Simulation summary

Within harmonic transition-state theory on optB88-vdW//rev-vdW-DF2, NH3* + F* → NH2* + HF* on Mo/Si-terminated tetragonal MoSi2(110) (remark: the same calculation in rev-vdW-DF2 missed its lab check on barriers) is found to have a log10 k_fwd (s⁻¹ per site, unit coverages) at 200 °C of -1.2, a log10 k_fwd (s⁻¹ per site, unit coverages) at 300 °C of 1.1, a log10 k_fwd (s⁻¹ per site, unit coverages) at 400 °C of 2.7 and a log10 of the site-normalized backward rate constant in s⁻¹ at unit coverages, 300 °C of 10.3.
Within HISS, Ti on W's site in 2H-WS2 [P63/mmc] (net spin 0 μB at charge 0 and 1 μB at charge -1) is found to have a configuration-coordinate difference ΔQ between the q = 0 and q = -1 equilibrium geometries of 0.42 amu^½ Å and a max. atomic displacement, 0/-1 of 0.01 Å.
Fe incorporated on the Al sublattice in wurtzite AlN [P6_3mc, No. 186] (net spin 5 μB at charge 0 and 4 μB at charge -1) was studied in DD-r2SCAN, where its acceptor ionization energy (0/1-) equals 3.94 eV and its (0/1-) defect level below the bottom of the conduction band equals 2.71 eV. When AlN (P63mc) is measured, the defect level above the valence band is 3 eV (for Fe, acceptor, (-/0), Al site, photoluminescence excitation spectroscopy) and the defect level above the valence band is 3 eV (polycrystal, for Fe, acceptor, (-/0) transition, Al site, PL excitation spectroscopy).
Co incorporated on the Si sublattice in zinc-blende SiGe (an ordered alloy, charge -1, spin 1, about Cs symmetry, nucleus: Si with 4 Ge at 2.39 to 2.41 Å, 3.93 Å from the atom with the most spin, mean of 4 alike) was studied in PBEsol on HSE06 geometries, where its integrated spin magnetization in the atom's Voronoi volume equals 0.028 electrons.
The O-S pair (O_C–S_C) in cubic diamond (C) (charge +1, Cs symmetry, atom: the defect's O, with 2 C as neighbours) was studied in r²SCAN, where its angle between two O–C bonds at the central oxygen atom equals 132 degrees.
Within HSE06 on r2SCAN geometries, a Ga atom (bonded to 5 O; 3.99 Å from the defect) at an O vacancy holding two H (charge 0; as two H on metals; the missing O was bonded to 2 Ga and 1 Zn; nearest metals Ga at 1.7 Å, Ga at 1.9 Å, Zn at 2.0 Å, Ga at 3.0 Å and Ga at 3.2 Å) in amorphous Ga-Zn oxide (Ga:Zn = 5:1) (remark: such values missed their lab check; a learned potential made the glass; the sign means little, as η is near 1) is found to have a ⁷¹Ga NMR quadrupolar coupling parameter C_Q of -16.6 MHz.
Within rev-vdW-DF2, the decomposition of adsorbed SiH3Cl to adsorbed SiH3 and adsorbed Cl on silicon-terminated tetragonal WSi2(112) with 8.0 preadsorbed chlorine atoms per square nanometer (1.24 nm² cell) (remark: the layer has a lower arrangement that the search missed; the surface itself rearranges; may include a further rebuilding of the surface) is found to have a length of the breaking Si-Cl bond in the transition state of 2.63 Å, an imaginary frequency of the transition state (magnitude, rigid slab) of 178 1/cm, a q_Bader(ads) at the TS of -0.25 e and a zero-point energy correction to the forward activation energy of -0.01 eV.
a free-standing rock-salt (Fm-3m) MgO(100) slab with 7 cation layers (3×3 cell, bare, doped with 1 Zn for Mg per 79 Å² cell, dopants in the second cation layer) was studied in LDA on r2SCAN+rVV10 geometries (remark: not checked against measurements), where its solution energy (taking up wurtzite ZnO and giving off rock-salt MgO) equals 0.089 eV per Zn and its Δ(E_vac,near − E_vac,far) on doping (faces near to and far from the dopants) equals 0.01 eV.
A neutral B atom on In's site in clean (110) face of InAs (1.57 nm² cell) was studied in RPBE//r2SCAN+rVV10 (remark: r2SCAN+rVV10 missed its lab check), where its E_seg(6→surface), negative = favourable equals -0.28 eV, its E_seg (layer 6 → layer 2), negative if favorable equals -0.22 eV, its 6th-to-3rd-layer segregation energy, negative when segregation is favoured equals -0.12 eV and its ΔE_seg (L6 → L4), <0 favourable equals -0.03 eV.
a single Mg adatom on bare CoSi2(111), ending in a Si-Co-Si trilayer was studied in RPBE (remark: the same calculation in r2SCAN+rVV10 missed its lab check on barriers), where its activation energy for adatom hopping along the easiest direction equals 0.734 eV.
A Ga atom (bonded to 4 O; 3.90 Å from the defect) at an O vacancy with one H 2.6 Å away (charge -1; as H on metal; the missing O was bonded to 4 Ga; the metals nearest to the vacant site are Ga at 1.5 Å, Ga at 1.8 Å, Ga at 2.3 Å, Ga at 2.3 Å and Ga at 3.3 Å) in amorphous Ga2O3 (a-Ga2O3) was studied in HSE06 on r2SCAN geometries (remark: such values missed their lab check; a learned potential made the glass; metals trap two of the electrons), where its ⁷¹Ga NMR quadrupolar coupling parameter C_Q equals -20.9 MHz.
Within PBEsol, the band of the Si-N stretch of NH2 bonded to Si (mixed with the motion of the slab's own bonds; rock of NH2 bonded to Si; 7 modes per cell) at the reacting site after the step N-MoF5* + NH3 → N-MoF4(NH2)* + HF (earlier: MoF6 binds at N-H and loses F as HF; one surface proton had also moved) on β-Si3N4(0001) (NH2: 6.0 nm⁻², NH: 6.0 nm⁻²) (1.5 nm² cell) (remark: the product may have lower forms) is found to have a mean internuclear distance r of the bonds taking part in the stretch of 1.717 Å.
Within r2SCAN on r2SCAN+rVV10 geometries, an O atom (in ClMoO2; bonded to Mo, and to Ni of the surface) of reacted MoO2Cl2 (split into ClMoO2 (on Ni) and Cl (on Ni)) on Ni(111) (clean surface) (coverage 1.20 per nm²) (remark: other products may be lower) is found to have a ground-state Bader charge of O of -0.89 e, a QTAIM charge of O in the presence of the core hole, including the hole's charge of -0.65 e and an adsorbate Bader electron gain in the core-hole state (overstates charge transfer) of 0.88.
Within LAK ΔSCF on r2SCAN geometries, a Ga atom (neighbours O at 1.88, 1.89, 1.99 and 2.23 Å; H at 1.64 Å; nearest metal Zn at 2.93 Å; 1.64 Å from the defect) at an O vacancy with one H 3.7 Å away (charge -1; as H on metal; the missing O was bonded to 1 In, 1 Ga and 1 Zn; the metals nearest to the vacant site are In at 2.2 Å, In at 2.6 Å, Ga at 3.3 Å, Zn at 3.6 Å and Ga at 3.8 Å) in a-In–Ga–Zn–O with cation ratio In:Ga:Zn = 2:1:1 (remark: not checked against measurements; a learned potential made the glass; it may ionize in a larger cell; metals trap two of the electrons, and in HSE06 such forms are almost never as stable as charge +1; includes a lasting rearrangement of the glass; without the cell's charged background, about 0.2 eV higher per unit of positive charge) is found to have a Ga 2p chemical shift in binding energy, referenced to the average of all Ga sites in the defect-free film of -0.45 eV.
Within r²SCAN, an O atom (bonded to 3 In and 1 Ga at 1.88 to 2.34 Å) in amorphous In-Ga-Zn oxide (In:Ga:Zn = 5:1:6) (defect-free, quenched sample 7) (remark: such values missed their lab check; a learned potential made the glass) is found to have an electric quadrupole coupling constant C_Q of the O-17 nucleus of 3.57 MHz and an EFG asymmetry parameter η of 0.55.
the reaction Ru(acac)2(CO)2* → Ru(acac)2(CO)* + CO* on Ru(0001) precovered with 5.7 NH per nm² (1.59 nm² cell, acac: acetylacetonate) was studied in rev-vdW-DF2 (remark: this method missed its lab check on clean surfaces' barriers), where its reaction barrier measured from the adsorbed reactant equals 0.23 eV.
*HfNI3 → *HfNI2 + *I on the Hf/N-terminated HfN(100) facet was studied in harmonic transition-state theory on rev-vdW-DF2 (remark: this method missed its lab check on barriers; the saddle has no imaginary mode on a rigid slab), where its base-10 logarithm of the forward reaction rate constant in s⁻¹ at 200 °C equals 9.0, its base-10 logarithm of the forward reaction rate constant in s⁻¹ at 300 °C equals 9.6, its base-10 logarithm of the forward reaction rate constant in s⁻¹ at 400 °C equals 10.0 and its log10 of the site-normalized backward rate constant in s⁻¹ at unit coverages, 300 °C equals 11.1.
An ordered monolayer of the phosphonic acid C6H7O3P (R-PO(OH)2 → RPO3H* + ½ H2, R = phenyl) on unfunctionalized RuAl(110) (3.19 molecules per nm², 2 per cell) was studied in BEEF-vdW on rev-vdW-DF2 geometries (remark: this kind of calculation missed its lab check; r2SCAN+rVV10's magnetism here may be an artefact; such changes were mostly too negative; a ring has leant over, and binds through its carbons), where its coating-induced work function change equals -0.12 eV.
Within r²SCAN, a Ga atom (bonded to 4 O; 1.72 Å from the defect) at an O vacancy with two H 3.4 and 5.8 Å away (charge +2; as one H on metal and a hydroxyl; the missing O was bonded to 2 Ga and 1 Zn; the metals nearest to the vacant site are Ga at 1.7 Å, Ga at 2.0 Å, Zn at 2.2 Å, Ga at 3.3 Å and Zn at 3.4 Å) in a-Ga-Zn-O (cation ratio Ga:Zn = 2:1) (remark: such values missed their lab check; a learned potential made the glass; includes a lasting rearrangement of the glass) is found to have a ⁷¹Ga NMR quadrupolar coupling parameter C_Q of -20.2 MHz and an EFG asymmetry parameter η of 0.88.
an unsupported (101) nanosheet comprising 4 cationic layers of orthorhombic Pca21-ZrO2 (polar axis c, 1×2 cell, with 1 × (O²⁻ added on the positive face and O²⁻ taken off on the negative face) per 74 Å² cell) was studied in one-shot HSE06 on r2SCAN+rVV10 orbitals and geometries (remark: not checked against measurements; the bare film is only metastable; it may have no barrier to the lower form; only metastable), where its surface charge-pair formation energy E_f with respect to the clean film (per pair, negative when favoured) equals -0.321 eV and its ionization energy shift with respect to the bare film (referenced to the bulk band edge, average of both faces) equals 0.53 eV.
Within r2SCAN+rVV10, the band of the Si-O stretch of OH bonded to Ru and Si (mixed with the bend of CH bonded to two C and Ru; one mode per cell) at the reacting site after the step O-H* + RuCp2 → O-Ru(C5H5)* + CpH on Q³ α-cristobalite SiO2(101) surface (4.9 SiOH nm⁻²) (1.6 nm² cell) (remark: the product may have lower forms) is found to have a mean internuclear distance r of the bonds taking part in the stretch of 1.660 Å, a bond-projected interatomic force constant in Cartesian coordinates of 21.0 eV/Å² and a contrib. of named motion to band of 45 %.
Within harmonic transition-state theory on rev-vdW-DF2, Al–(Me-amd) bond cleavage in Al(Me-amd)(CH3)2* on Al-terminated NiAl(100), giving Al(CH3)2* + Me-amd* (Me-amd: N,N'-dimethylacetamidinate) (remark: this method missed its lab check on barriers; the barrier may be far too high, as the path may not begin at the reactant's lowest pose) is found to have a base-10 logarithm of the forward reaction rate constant in s⁻¹ at 200 °C of 5.9, a base-10 logarithm of the forward reaction rate constant in s⁻¹ at 300 °C of 7.4, a base-10 logarithm of the forward reaction rate constant in s⁻¹ at 400 °C of 8.4, a log10 of the site-normalized backward rate constant in s⁻¹ at unit coverages, 300 °C of 6.8 and a log10 of the reaction probability per gas-surface collision at 300 °C of 0.0.
layered hexagonal (held flat) GaN with Mg on 18.8% of the cation sites and compensating vacancies on 6.25% of the N sites (stress-free, one quasi-random Ga39Mg9N45 cell) was studied in LDA (remark: not checked against measurements; a structure has almost no gap, so the k-mesh may be too coarse), where its energy referenced to the wurtzite polymorph equals 311.9 meV per formula unit.
Pca2₁ Hf0.5Zr0.5O2 with 3.12% Ba on cation sites, compensated by vacancies on 1.56% of O sites (clamped to the polar phase's (111) plane at -3% biaxial strain, in its own lowest orientation, one quasi-random Zr16Hf15BaO63 cell) was studied in LDA (remark: not checked against measurements), where its shortest pseudocubic lattice parameter equals 4.949 Å, its median of the three pseudocubic lattice parameters equals 4.983 Å and its longest cell edge in the pseudocubic setting equals 5.150 Å.
gaseous CoCp(vtms) (name: (cyclopentadienyl)(vinyltrimethylsilane)cobalt) was studied in binary-encounter-Bethe (BEB) theory on G0W0 levels//ωB97X-D3(BJ) (remark: not checked against measurements), where its total electron impact ionisation cross-section at 50 eV equals 32.3 Å², its total electron impact ionisation cross-section at 70 eV equals 34.3 Å², its total electron impact ionisation cross-section at 100 eV equals 33.6 Å², its total electron impact ionisation cross-section at 200 eV equals 27.2 Å², its total electron impact ionisation cross-section at 500 eV equals 16.4 Å² and its total electron impact ionisation cross-section at 1000 eV equals 10.0 Å².
A Ga atom (bonded to 4 O; to 5 O without the defect; 2.33 Å from the defect) at interstitial H (charge -1; as a hydroxyl; nearest metals Ga at 2.3 Å, Ga at 2.5 Å, Ga at 2.5 Å, Ga at 2.9 Å and In at 3.3 Å) in a-In–Ga–Zn–O with cation ratio In:Ga:Zn = 1:4:1 was studied in LAK on r2SCAN geometries (remark: such values missed their lab check; a learned potential made the glass; metals trap two of the electrons, and in HSE06 such forms are almost never as stable as charge +1; includes a lasting rearrangement of the glass), where its ⁷¹Ga NMR quadrupolar coupling parameter C_Q equals -11.2 MHz.
The reaction OH* + H2O2 → OOH* + H2O (surface group's replacement) on wurtzite-phase ZnO(0001) ALD starting surface with 5.6 bridging hydroxyls (OH) per nm² (1.08 nm² cell) was studied in RPBE//r2SCAN+rVV10 (remark: not checked against measurements; the polar slab has an unscreened field), where its binding energy before reaction (negative if bound) equals -0.86 eV.
Within transition-state theory with Eckart tunneling on r2SCAN-D4//ωB97X-D3(BJ), the gas-phase ligand exchange TaH3Cp2 + Zn(C2H5)2 → TaH2(C2H5)Cp2 + ZnH(C2H5) (remark: not checked against measurements; part of the path wasn't followed, so the barrier may be higher) is found to have a log10 of the high-pressure-limit rate constant (cm³ molecule⁻¹ s⁻¹) at 100 °C of -27.5, a log10 of the high-pressure-limit rate constant (cm³ molecule⁻¹ s⁻¹) at 200 °C of -25.1, a log10 of the high-pressure-limit rate constant (cm³ molecule⁻¹ s⁻¹) at 300 °C of -23.6 and a log10 of the high-pressure-limit rate constant (cm³ molecule⁻¹ s⁻¹) at 400 °C of -22.4.
an O vacancy with added NH near the interface of SiO2 on Si(001) (model 2) (0.8 Å into the Si from interface 1) was studied in r²SCAN (remark: one site in one model; this method missed its lab check), where its equilibrium N-H bond length, charge state 0 equals 1.015 Å, its ω_e of the N-H stretch, charge state 0 equals 3513 1/cm, its anharmonic N–H stretch-mode frequency at charge state 0 equals 3364 1/cm, its harmonic N-D bond-stretching wavenumber, charge state q = 0 equals 2567 1/cm and its anharmonic stretch wavenumber of the N-D bond, charge 0 equals 2487 1/cm.
Within ωB97M-V//r2SCAN+rVV10, the reaction Al(NH2)* + 2 F* → Al vacancy + AlF2(NH2)(g) at a top Al atom (originally bonded to 6 F) on α-AlF3(01-12) at its sixfold site (1.92 nm² cell) (remark: not checked against measurements) is found to have an etch product desorption energy of 5.90 eV.
Within HSE06, Al on Ti's site next to F on O's site in rutile TiO2 [P42/mnm] (charge +1, spin 1/2, about C1 symmetry, nucleus: Ti with 6 O at 1.86 to 2.16 Å, 2.16 Å from the atom with the most spin) is found to have a smallest-magnitude principal value of the ⁴⁷Ti hyperfine tensor of 2.58 MHz, a ⁴⁷Ti principal hyperfine coupling constant (intermediate in magnitude) of 2.92 MHz, a ⁴⁷Ti hyperfine matrix eigenvalue with the largest absolute value of 3.16 MHz and a core contribution to A_iso(⁴⁷Ti) of -0.92 MHz.
an uncharged 180° domain wall in a CuInP2S6-type monolayer of CuScP2Se6 (started between two rows of mobile ions, two walls per 4 cells) was studied in PBEsol (remark: not checked against measurements; the wall may be at a saddle, and functionals differ widely), where its domain-wall energy per unit length (negative when stripes are favoured) equals -10.09 meV/Å, its domain-wall width estimated from the steepest between-row gradient equals 5.3 Å and its maximum polar displacement within a domain as a fraction of the single-domain value equals 1.07.